- monolayer H-terminated Ge(111) (one H per top Ge atom) after adsorbing 0.8 HCl molecules per nm², cell area 1.25 nm²: HSE06//r2SCAN+rVV10 (remark: a rebuilt layer, which a real surface needn't reach; r2SCAN+rVV10 missed its lab check on level shifts) highest occupied state of the slab's upper half relative to the vacuum level -5.26 eV, E_CBM − E_vac for the slab's top half -4.06 eV